DFT results

Task: estimate the r²SCAN+U result for Ir1 Ni1 O6 Te1 (space group P3̄1c).
Answer: phonon band centre 377 cm-1, Debye temperature ΘD based on the mean phonon frequency ⟨ω⟩ 723 K, largest gap in the phonon spectrum 28 cm-1, ZPE 70.1 meV/atom and specific heat cv at 298 K 0.352 kJ/(kg K)

Task: estimate the DFT-r2SCAN result for Ba1 Cu1 O7 Te2 (space group Ama2) (at 600 K).
Answer: lattice thermal conductivity along the a axis within a single 100 nm grain 3.0 W/m·K, intragrain lattice thermal conductivity along b for a grain size of 100 nm 0.79 W/m·K and c-axis lattice thermal conductivity of a single 100 nm grain 2.1 W/m·K

Task: estimate the DFT-r2SCAN result for the N 1s XPS peak of WC-type NbN (reference: TiN, in space group 225).
Answer: binding energy relative to the Fermi level 397.24 eV, shift in binding energy 0.07 eV, core-level shift in the initial-state approximation -0.10 eV and screening contribution to ΔEB 0.16 eV

Q: What does r²SCAN+rVV10 give for C₄H₂N₃O₄Rb (space group P2₁/c)?
A: The high-frequency edge of the phonon DOS is 3064 cm-1, the frequency of the highest longitudinal optical (LO) mode at the Γ point is 3064 cm-1, the phonon band centre is 812 cm-1, the Debye temperature ΘD based on the mean phonon frequency ⟨ω⟩ is 1558 K, the largest gap in the phonon spectrum is 634 cm-1 and the ZPE is 151.0 meV/atom.

Task: estimate the r²SCAN+rVV10 result for Y2C electride (space group R-3m).
Answer: √⟨u²⟩ per Cartesian component for Y at 298 K 0.076 angstrom and √⟨u²⟩ per Cartesian component for C at 298 K 0.086 angstrom

Task: estimate the HSE06 + spin-orbit coupling result for holes in Cd7 Hg1 Te8 (space group F4̄3m).
Answer: Seebeck coefficient α for a doping density of 1e+18/cm³ at 900 K 602 μV K⁻¹, Seebeck coefficient α for a doping density of 1e+19/cm³ at 900 K 412 μV K⁻¹, Seebeck coefficient α for a doping density of 1e+20/cm³ at 900 K 222 μV K⁻¹ and Seebeck coefficient α for a doping density of 1e+21/cm³ at 900 K 78 μV K⁻¹

Q: What does DFT-r2SCAN give for Ga2 Ni1 Sc1 (space group Cmcm)?
A: The ρ (I ∥ a) at 300 K is 14 μΩ-cm, the electrical resistivity along the b axis at 300 K is 23 μΩ-cm and the resistivity ρc at T = 300 K is 25 μΩ-cm.

Q: What does r²SCAN+rVV10 give for Sc2 Se3 (space group P2₁/m) (at 300 K)?
A: The median speed of heat-carrying phonons along the lowest-κ direction is 1.6 km s⁻¹ and the median τ of heat-carrying phonons along the direction of lowest κ is 29 ps.